Computed values

transition-state theory on rev-vdW-DF2//r2SCAN+rVV10 gives the reaction N-H* + Si(nPr)(OMe)3 → N-Si(nPr)(OMe)2* + MeOH (Si(nPr)(OMe)3 = trimethoxy(propyl)silane) on (3 NH₂ + 1 NH₃) per 4 top Al atoms on AlN(0001) (surface cell area 1.00 nm², p = 10 Pa) (remark: this method missed its lab check on sticking probabilities; a higher saddle may lie on the way; an unconfirmed saddle; from a constrained structure, not a true saddle; the polar slab has an unscreened field) a log10 of the site-normalized net reaction rate in s⁻¹ at 150 °C, with competing channels neglected of -21.2, a log10 of the site-normalized net reaction rate in s⁻¹ at 250 °C, with competing channels neglected of -18.2, a log10 of the site-normalized net reaction rate in s⁻¹ at 350 °C, with competing channels neglected of -16.1 and a log10 of the site-normalized net reaction rate in s⁻¹ at 450 °C, with competing channels neglected of -14.6.

transition-state theory on r2SCAN+rVV10 predicts that the reaction [C5H7O2]* + TiCl4 → Cl* + [C5H7O2]TiCl3* at a full inhibitor layer of acetylacetone (enol) (bound by Hacac + OH* → C5H7O2* + H2O; 2.0 per nm²), less one molecule per cell, on a-TiO₂ slab with 4.1 surface OH per nm² (surface cell area 1.46 nm², p = 10 Pa) (remark: not checked against measurements; from a constrained structure, not a true saddle; one patch of a glass that a learned potential made; the product can fall back, so it assumes a further step that takes 1 s; with estimated vibrations) has a log10 of the site-normalized net reaction rate in s⁻¹ at 150 °C, with competing channels neglected of -8.5, a log10 of the site-normalized net reaction rate in s⁻¹ at 250 °C, with competing channels neglected of -9.4 and a log10 of the site-normalized net reaction rate in s⁻¹ at 350 °C, with competing channels neglected of -10.0.

transition-state theory on ωB97M-V//r2SCAN+rVV10 predicts that the reaction C8H17S* + H* → OctSH at a full inhibitor layer of 1-octanethiol (bound by OctSH + OH* → C8H17S* + H2O; 4.2 per nm²) on a-HfO₂ slab with 6.7 surface OH per nm² (slab cell with a surface area of 1.19 nm²) (remark: r2SCAN+rVV10 missed its lab check on layers' densities and losses; one patch of a glass that a learned potential made; the loss may only thin the layer) has a log10 of the site-normalized net reaction rate in s⁻¹ at 150 °C, with competing channels neglected of 0.7, a log10 of the site-normalized net reaction rate in s⁻¹ at 250 °C, with competing channels neglected of 4.4, a log10 of the site-normalized net reaction rate in s⁻¹ at 350 °C, with competing channels neglected of 6.9 and a log10 of the site-normalized net reaction rate in s⁻¹ at 450 °C, with competing channels neglected of 8.5.

transition-state theory on r2SCAN+rVV10 gives the reaction HfCl4 → HfCl3* + Cl* at a full inhibitor layer of isopropanol (bound by iPrOH → C3H7O* + ½ H2; 3.4 per nm²) on clean Cu(111) (surface cell area 1.48 nm², p = 10 Pa) (remark: not checked against measurements; from a constrained structure, not a true saddle; includes a rearrangement of the surface; the inhibitors move aside, over an unknown barrier; the top may be a constrained point on the way into the layer; with estimated vibrations) a log10 of the site-normalized net reaction rate in s⁻¹ at 150 °C, with competing channels neglected of 2.2, a log10 of the site-normalized net reaction rate in s⁻¹ at 250 °C, with competing channels neglected of 1.9 and a log10 of the site-normalized net reaction rate in s⁻¹ at 350 °C, with competing channels neglected of 1.7.

transition-state theory on rev-vdW-DF2//r2SCAN+rVV10 predicts that the reaction Ge2H6 → GeH3* + GeH3* on bare Ge(100) slab with buckled Ge–Ge dimers in p(2×2) periodicity (surface cell area 1.28 nm², p = 10 Pa) (remark: this method missed its lab check on sticking probabilities; a lower path may exist; an approximate top, which may be no true saddle) has a log10 of the site-normalized net reaction rate in s⁻¹ at 150 °C, with competing channels neglected of -1.3, a log10 of the site-normalized net reaction rate in s⁻¹ at 250 °C, with competing channels neglected of -1.0, a log10 of the site-normalized net reaction rate in s⁻¹ at 350 °C, with competing channels neglected of -0.8 and a log10 of the site-normalized net reaction rate in s⁻¹ at 450 °C, with competing channels neglected of -0.8.

transition-state theory on HSE06-D3(BJ)//r2SCAN+rVV10 predicts that the reaction O-H* + MoCl5 → O-MoCl4* + HCl at a full inhibitor layer of pinacolborane (bound by HBpin + H* → BC6H12O2* + H2; 2.7 per nm²), less one molecule per cell, on amorphous Al2O3 with 7.2 OH per nm² (1.11 nm² cell, gas at 10 Pa) (remark: not checked against measurements; one patch of a glass that a learned potential made; the slab has a lower form; with estimated vibrations) has a log10 of the site-normalized net reaction rate in s⁻¹ at 250 °C, with competing channels neglected of 1.9, a log10 of the site-normalized net reaction rate in s⁻¹ at 400 °C, with competing channels neglected of 1.0 and a log10 of the site-normalized net reaction rate in s⁻¹ at 550 °C, with competing channels neglected of 0.5.

transition-state theory on HSE06-D3(BJ)//r2SCAN+rVV10 gives the reaction O-H* + Hf(NMe2)4 → O-Hf(NMe2)3* + HNMe2 (Hf(NMe2)4 = tetrakis(dimethylamido)hafnium) at a full inhibitor layer of (dimethylamino)trimethylsilane (bound by SiMe3(NMe2) + H* → SiC3H9* + C2H7N; 2.5 per nm²) on a-Si₂N₂O (NH₂: 1.7 nm⁻², OH: 3.4 nm⁻², NH: 3.4 nm⁻²) (surface cell area 1.18 nm², p = 10 Pa) (remark: not checked against measurements; from a constrained structure, not a true saddle; its edge-sharing tetrahedra may be unusually reactive; one patch of a glass that a learned potential made; the final products' energy is unknown; the slab has a lower form; with estimated vibrations) a log10 of the site-normalized net reaction rate in s⁻¹ at 150 °C, with competing channels neglected of -52.6, a log10 of the site-normalized net reaction rate in s⁻¹ at 250 °C, with competing channels neglected of -44.3 and a log10 of the site-normalized net reaction rate in s⁻¹ at 350 °C, with competing channels neglected of -38.7.

transition-state theory on r2SCAN+rVV10 gives the reaction [C6H5O]* + HfCl4 → Cl* + [C6H5O]HfCl3 at a full inhibitor layer of phenol (bound by phenol + OH* → C6H5O* + H2O; 4.1 per nm²), less one molecule per cell, on a-SiO₂ slab with 4.1 surface OH per nm² (surface cell area 1.45 nm², p = 10 Pa) (remark: not checked against measurements; an unconfirmed saddle; one patch of a glass that a learned potential made; the slab has a lower form; with estimated vibrations) a log10 of the site-normalized net reaction rate in s⁻¹ at 150 °C, with competing channels neglected of -9.6, a log10 of the site-normalized net reaction rate in s⁻¹ at 250 °C, with competing channels neglected of -8.0 and a log10 of the site-normalized net reaction rate in s⁻¹ at 350 °C, with competing channels neglected of -6.9.

transition-state theory on r2SCAN+rVV10 gives the reaction [C4H9S]* + AlEt3 → Et* + [C4H9S]AlEt2 (AlEt3 = triethylaluminium) at a full inhibitor layer of butanethiol (bound by BuSH → C4H9S* + ½ H2; 6.1 per nm²) on clean W(110) (surface cell area 1.48 nm², p = 10 Pa) (remark: not checked against measurements; an inhibitor lifts off the surface, over an unknown barrier; from a constrained structure, not a true saddle; the final products' energy is unknown; with estimated vibrations) a log10 of the site-normalized net reaction rate in s⁻¹ at 150 °C, with competing channels neglected of -46.8, a log10 of the site-normalized net reaction rate in s⁻¹ at 250 °C, with competing channels neglected of -38.5 and a log10 of the site-normalized net reaction rate in s⁻¹ at 350 °C, with competing channels neglected of -32.8.

transition-state theory on optB88-vdW//r2SCAN+rVV10 predicts that the reaction MoCl5 → MoCl4* + Cl* at a full inhibitor layer of butanethiol (bound by BuSH → C4H9S* + ½ H2; 7.0 per nm²), less one molecule per cell, on clean Rh(111) (surface cell area 0.99 nm², p = 10 Pa) (remark: not checked against measurements; an inhibitor lifts off the surface, over an unknown barrier; each molecule is taken to wait as the bound ion; from a constrained structure, not a true saddle; includes a rearrangement of the surface; its electronic state is in doubt; r2SCAN+rVV10's magnetism here may be an artefact; the adsorbed precursor is ionized, so this holds only at about one per cell; the inhibitors move aside, over an unknown barrier; the reference layer relaxed to a lower form; the top may be a constrained point on the way into the layer; with estimated vibrations) has a log10 of the site-normalized net reaction rate in s⁻¹ at 250 °C, with competing channels neglected of -25.7, a log10 of the site-normalized net reaction rate in s⁻¹ at 400 °C, with competing channels neglected of -20.0 and a log10 of the site-normalized net reaction rate in s⁻¹ at 550 °C, with competing channels neglected of -16.5.

transition-state theory on HSE06-D3(BJ)//r2SCAN+rVV10 gives the reaction MoOCl(μ-O)* + H2 → MoHO(μ-O)* + HCl on Si(100)-(2×1), with one H on each dimer atom, carrying the product of Si-H* + MoO2Cl2 → Si-MoO2Cl* + HCl (with one of its O inserted into a bond of the surface) (surface cell area 1.18 nm², p = 10 Pa) (remark: not checked against measurements; a barrierless path may exist; a lower path may exist; a spin crossing wasn't calculated; a structure isn't fully relaxed; the precursor's own reaction is doubtful) a log10 of the site-normalized net reaction rate in s⁻¹ at 150 °C, with competing channels neglected of -11.1, a log10 of the site-normalized net reaction rate in s⁻¹ at 250 °C, with competing channels neglected of -8.1, a log10 of the site-normalized net reaction rate in s⁻¹ at 350 °C, with competing channels neglected of -6.3 and a log10 of the site-normalized net reaction rate in s⁻¹ at 450 °C, with competing channels neglected of -4.9.

transition-state theory on r2SCAN+rVV10 gives the reaction Cl* + PH2(tBu) → H* + PH(tBu)Cl (PH2(tBu) = (tert-butyl)phosphine) on Si0.5Ge0.5(100)-(2×1), with one Cl on each dimer atom (1.22 nm² cell, gas at 10 Pa) (remark: this method missed its lab check on sticking probabilities; a lower path may exist; a lower, reacted state exists; one random arrangement of the alloy; with estimated vibrations) a log10 of the site-normalized net reaction rate in s⁻¹ at 150 °C, with competing channels neglected of -22.9, a log10 of the site-normalized net reaction rate in s⁻¹ at 250 °C, with competing channels neglected of -18.5, a log10 of the site-normalized net reaction rate in s⁻¹ at 350 °C, with competing channels neglected of -15.5 and a log10 of the site-normalized net reaction rate in s⁻¹ at 450 °C, with competing channels neglected of -13.3.

transition-state theory on ωB97M-V//r2SCAN+rVV10 gives the reaction Ru(cymene)(chd·H)* + H2 → Ru(chd·H)(H2)* + cymene on β-Si3N4(0001) with 6.0 OH and 6.0 NH per nm², carrying the product of O-H* + Ru(cymene)(chd) → O-Ru(cymene)(chd·H)* (surface cell area 1.50 nm², p = 10 Pa) (remark: not checked against measurements; a lower path may exist; from a constrained structure, not a true saddle; the slab has a lower form; with estimated vibrations) a log10 of the site-normalized net reaction rate in s⁻¹ at 150 °C, with competing channels neglected of -12.9, a log10 of the site-normalized net reaction rate in s⁻¹ at 250 °C, with competing channels neglected of -9.5, a log10 of the site-normalized net reaction rate in s⁻¹ at 350 °C, with competing channels neglected of -7.2 and a log10 of the site-normalized net reaction rate in s⁻¹ at 450 °C, with competing channels neglected of -5.5.

transition-state theory on HSE06-D3(BJ)//r2SCAN+rVV10 gives the reaction Mo(NtBu)2(NMe2)* + H2 → MoH(NtBu)(NHtBu)(NMe2)* on amorphous MoO3 with 4.1 OH per nm² (a model of molybdenum's native oxide), carrying the product of O-H* + Mo(NtBu)2(NMe2)2 → O-Mo(NtBu)2(NMe2)* + HNMe2 (surface cell area 1.46 nm², p = 10 Pa) (remark: not checked against measurements; from a constrained structure, not a true saddle; one patch of a glass that a learned potential made; the product can fall back, so it assumes a further step that takes 1 s; with estimated vibrations) a log10 of the site-normalized net reaction rate in s⁻¹ at 150 °C, with competing channels neglected of -9.8, a log10 of the site-normalized net reaction rate in s⁻¹ at 250 °C, with competing channels neglected of -7.2, a log10 of the site-normalized net reaction rate in s⁻¹ at 350 °C, with competing channels neglected of -7.1 and a log10 of the site-normalized net reaction rate in s⁻¹ at 450 °C, with competing channels neglected of -7.5.

transition-state theory on r2SCAN+rVV10 predicts that the reaction GaMe3 → GaMe2* + Me* (GaMe3 = trimethylgallium) at a full inhibitor layer of butanethiol (bound by BuSH → C4H9S* + ½ H2; 5.6 per nm²) on bare TiN(100) (1.78 nm² cell, gas at 10 Pa) (remark: not checked against measurements; from a constrained structure, not a true saddle; its electronic state is in doubt; the final products' energy is unknown; the inhibitors move aside, over an unknown barrier; the reference layer relaxed to a lower form; with estimated vibrations) has a log10 of the site-normalized net reaction rate in s⁻¹ at 150 °C, with competing channels neglected of -37.6, a log10 of the site-normalized net reaction rate in s⁻¹ at 250 °C, with competing channels neglected of -30.7 and a log10 of the site-normalized net reaction rate in s⁻¹ at 350 °C, with competing channels neglected of -26.0.

transition-state theory on optB88-vdW//r2SCAN+rVV10 predicts that the reaction SiH2(NEt2)2 → C8H21N2Si* + H* (by C-H scission; SiH2(NEt2)2 = bis(diethylamino)silane) at a full inhibitor layer of butanethiol (bound by BuSH → C4H9S* + ½ H2; 5.7 per nm²), less one molecule per cell, on clean Ru(0001) (surface cell area 1.57 nm², p = 10 Pa) (remark: not checked against measurements; an unconfirmed saddle; assumes that the H is carried off; with estimated vibrations) has a log10 of the site-normalized net reaction rate in s⁻¹ at 150 °C, with competing channels neglected of -8.6, a log10 of the site-normalized net reaction rate in s⁻¹ at 250 °C, with competing channels neglected of -7.7 and a log10 of the site-normalized net reaction rate in s⁻¹ at 350 °C, with competing channels neglected of -7.0.

transition-state theory on rev-vdW-DF2//r2SCAN+rVV10 gives the reaction C4H10O3P* + H2 → BuPO3H2 + H* at a full inhibitor layer of butylphosphonic acid (bound by BuPO3H2 + OH* → PC4H10O3* + H2O; 1.4 per nm²) on amorphous WO₃ with 4.1 OH/nm² (model of the native oxide on W) (surface cell area 1.46 nm², p = 10 Pa) (remark: r2SCAN+rVV10 missed its lab check on layers' densities and losses; a lower path may exist; one patch of a glass that a learned potential made; other bonds change too) a log10 of the site-normalized net reaction rate in s⁻¹ at 150 °C, with competing channels neglected of -23.2, a log10 of the site-normalized net reaction rate in s⁻¹ at 250 °C, with competing channels neglected of -18.3, a log10 of the site-normalized net reaction rate in s⁻¹ at 350 °C, with competing channels neglected of -15.0 and a log10 of the site-normalized net reaction rate in s⁻¹ at 450 °C, with competing channels neglected of -12.6.

transition-state theory on optB88-vdW//r2SCAN+rVV10 gives the reaction Hf(NMe2)4 → Hf(NMe2)3* + NMe2* (Hf(NMe2)4 = tetrakis(dimethylamido)hafnium) at a full inhibitor layer of ethanol (bound by EtOH → C2H5O* + ½ H2; 7.8 per nm²) on bare cubic TaN(100), distorted (1.54 nm² cell, gas at 10 Pa) (remark: not checked against measurements; a structure isn't fully relaxed; from a constrained structure, not a true saddle; its electronic state is in doubt; the final products' energy is unknown; the ideal slab's distortion is peculiar to this cell; the inhibitors move aside, over an unknown barrier; with estimated vibrations) a log10 of the site-normalized net reaction rate in s⁻¹ at 150 °C, with competing channels neglected of -55.6, a log10 of the site-normalized net reaction rate in s⁻¹ at 250 °C, with competing channels neglected of -46.3 and a log10 of the site-normalized net reaction rate in s⁻¹ at 350 °C, with competing channels neglected of -40.0.

transition-state theory on rev-vdW-DF2//r2SCAN+rVV10 gives the reaction MoO2Cl2 → MoO2Cl* + Cl* at a full inhibitor layer of butanethiol (bound by BuSH → C4H9S* + H*; 3.6 per nm²), less one molecule per cell, on bare CoSi2(111), ending in a Si-Co-Si trilayer (1.10 nm² cell, gas at 10 Pa) (remark: not checked against measurements; the product can fall back, so it assumes a further step that takes 1 s; with estimated vibrations) a log10 of the site-normalized net reaction rate in s⁻¹ at 250 °C, with competing channels neglected of -2.1, a log10 of the site-normalized net reaction rate in s⁻¹ at 400 °C, with competing channels neglected of -2.5 and a log10 of the site-normalized net reaction rate in s⁻¹ at 550 °C, with competing channels neglected of -4.7.

transition-state theory on optB88-vdW//r2SCAN+rVV10 predicts that the reaction Ru(dmbd)(CO)3 → C9H9O3Ru* + H* (by C-H scission; Ru(dmbd)(CO)3 = tricarbonyl(2,3-dimethylbutadiene)ruthenium) on bare W-terminated (0001) surface of WC (surface cell area 0.88 nm², p = 10 Pa) (remark: r2SCAN+rVV10 missed its lab check on sticking probabilities; a lower path may exist; crowded by its periodic images; with estimated vibrations) has a log10 of the site-normalized net reaction rate in s⁻¹ at 150 °C, with competing channels neglected of 4.0, a log10 of the site-normalized net reaction rate in s⁻¹ at 250 °C, with competing channels neglected of 4.1, a log10 of the site-normalized net reaction rate in s⁻¹ at 350 °C, with competing channels neglected of 4.1 and a log10 of the site-normalized net reaction rate in s⁻¹ at 450 °C, with competing channels neglected of 4.1.

transition-state theory on rev-vdW-DF2//r2SCAN+rVV10 gives the reaction RuCpEt(CO)2 → Ru(C5H5)Et(CO)* + CO* (RuCpEt(CO)2 = dicarbonyl(cyclopentadienyl)(ethyl)ruthenium) on disordered RuO₂ on Ru(0001) with an OH density of 3.8 nm⁻² (ruthenium native-oxide model) (surface cell area 1.57 nm², p = 10 Pa) (remark: this method missed its lab check on sticking probabilities; its electronic state is in doubt; one patch of a glass that a learned potential made; the product can fall back, so it assumes a further step that takes 1 s; with estimated vibrations) a log10 of the site-normalized net reaction rate in s⁻¹ at 150 °C, with competing channels neglected of -12.9, a log10 of the site-normalized net reaction rate in s⁻¹ at 250 °C, with competing channels neglected of -13.2, a log10 of the site-normalized net reaction rate in s⁻¹ at 350 °C, with competing channels neglected of -13.5 and a log10 of the site-normalized net reaction rate in s⁻¹ at 450 °C, with competing channels neglected of -13.6.

transition-state theory on rev-vdW-DF2//r2SCAN+rVV10 predicts that the reaction MoF6 → MoF4* + F* + F* at a full inhibitor layer of bis(dimethylamino)dimethylsilane (bound by SiMe2(NMe2)2 → SiC6H17N2* + ½ H2; 2.0 per nm²) on clean Mo(110) (surface cell area 1.54 nm², p = 10 Pa) (remark: not checked against measurements; an upper limit; its electronic state is in doubt; the adsorbed precursor is ionized, so this holds only at about one per cell; the inhibitors move aside, over an unknown barrier; with estimated vibrations) has a log10 of the site-normalized net reaction rate in s⁻¹ at 250 °C, with competing channels neglected of 4.2, a log10 of the site-normalized net reaction rate in s⁻¹ at 400 °C, with competing channels neglected of 4.1 and a log10 of the site-normalized net reaction rate in s⁻¹ at 550 °C, with competing channels neglected of 4.1.

transition-state theory on rev-vdW-DF2//r2SCAN+rVV10 predicts that the reaction Hf(NMe2)4 → Hf(NMe2)3* + NMe2* (Hf(NMe2)4 = tetrakis(dimethylamido)hafnium) at a full inhibitor layer of pyridine (bound by pyridine → C5H4N* + ½ H2; 4.2 per nm²) on clean Pt(111) (surface cell area 1.67 nm², p = 10 Pa) (remark: not checked against measurements; from a constrained structure, not a true saddle; the final products' energy is unknown; with estimated vibrations) has a log10 of the site-normalized net reaction rate in s⁻¹ at 150 °C, with competing channels neglected of -42.4, a log10 of the site-normalized net reaction rate in s⁻¹ at 250 °C, with competing channels neglected of -35.7 and a log10 of the site-normalized net reaction rate in s⁻¹ at 350 °C, with competing channels neglected of -31.2.

transition-state theory on rev-vdW-DF2//r2SCAN+rVV10 predicts that the reaction [C4H9S]* + Ru(EtCp)2 → EtCp* + [C4H9S]Ru(EtCp) (Ru(EtCp)2 = bis(ethylcyclopentadienyl)ruthenium) at a full inhibitor layer of butanethiol (bound by BuSH → C4H9S* + H*; 4.4 per nm²), less one molecule per cell, on bare NiSi(010), in the setting Pnma, whose b is the shortest axis (1.13 nm² cell, gas at 10 Pa) (remark: not checked against measurements; from a constrained structure, not a true saddle; the reference layer relaxed to a lower form; the slab has a lower form; with estimated vibrations) has a log10 of the site-normalized net reaction rate in s⁻¹ at 150 °C, with competing channels neglected of -36.8, a log10 of the site-normalized net reaction rate in s⁻¹ at 250 °C, with competing channels neglected of -30.0 and a log10 of the site-normalized net reaction rate in s⁻¹ at 350 °C, with competing channels neglected of -25.4.

transition-state theory on r2SCAN+rVV10 predicts that the reaction Hf(NEtMe)4 → Hf(NEtMe)3* + NEtMe* (Hf(NEtMe)4 = tetrakis(ethylmethylamido)hafnium) on a-InGaZnO₄ slab with 6.9 surface OH per nm² (surface cell area 2.33 nm², p = 10 Pa) (remark: this method missed its lab check on sticking probabilities; a higher saddle may lie on the way; a lower path may exist; includes a rearrangement of the surface; one patch of a glass that a learned potential made; the adsorbed molecule has a nearly broken bond; the product can fall back, so it assumes a further step that takes 1 s; the slab has a lower form; with estimated vibrations) has a log10 of the site-normalized net reaction rate in s⁻¹ at 150 °C, with competing channels neglected of -9.3, a log10 of the site-normalized net reaction rate in s⁻¹ at 250 °C, with competing channels neglected of -7.6, a log10 of the site-normalized net reaction rate in s⁻¹ at 350 °C, with competing channels neglected of -6.4 and a log10 of the site-normalized net reaction rate in s⁻¹ at 450 °C, with competing channels neglected of -6.6.

transition-state theory on r2SCAN+rVV10 predicts that the reaction C3H9Si* + H2O → C3H10OSi + H* at a full inhibitor layer of (dimethylamino)trimethylsilane (bound by SiMe3(NMe2) + H* → SiC3H9* + C2H7N; 2.8 per nm²) on wurtzite CoO(0001) with 5.7 bridging OH per nm² (a model of cobalt's native oxide) (1.40 nm² cell, gas at 10 Pa) (remark: this method missed its lab check on layers' densities and losses; a higher saddle may lie on the way; a lower path may exist; includes a rearrangement of the surface; the saddle covers only part of the step; with estimated vibrations) has a log10 of the site-normalized net reaction rate in s⁻¹ at 150 °C, with competing channels neglected of -10.5, a log10 of the site-normalized net reaction rate in s⁻¹ at 250 °C, with competing channels neglected of -8.4, a log10 of the site-normalized net reaction rate in s⁻¹ at 350 °C, with competing channels neglected of -7.0 and a log10 of the site-normalized net reaction rate in s⁻¹ at 450 °C, with competing channels neglected of -6.0.